According to LAK with a full core hole on r²SCAN geometries, an O atom (of a hydroxyl; neighbours Zn at 1.96 Å (which has 4 O), Zn at 2.14 Å (5 O), Ga at 2.30 Å (6 O); H at 0.983 Å; 0.98 Å from the defect) at interstitial H (charge +1; as a hydroxyl; nearest metals Ga at 2.5 Å, Zn at 2.5 Å, Zn at 2.7 Å, Ga at 2.8 Å and Ga at 3.0 Å) in InGaZnO4 (amorphous) (remark: such values missed their lab check; a learned potential made the glass; includes a lasting rearrangement of the glass) has a shift of the onset of the O K-edge absorption (relative to the same atom without the defect) of 1.51 eV and a shift of the centroid of the O K-edge absorption (relative to the same atom without the defect) of 0.87 eV.